Simulation summary

Within PBEsol on rescaled r2SCAN geometries, S_i in copper dialuminide (CuAl2) [I4/mcm] (under 1 bar each of H2S and H2, if no compound forms) (remark: not checked against measurements) is found to have a log10 of the sulfur solubility (atoms per host atom) at 100 °C of -11.1, a log10 of the sulfur solubility (atoms per host atom) at 400 °C of -7.5 and a log10 of the sulfur solubility (atoms per host atom) at 800 °C of -5.8.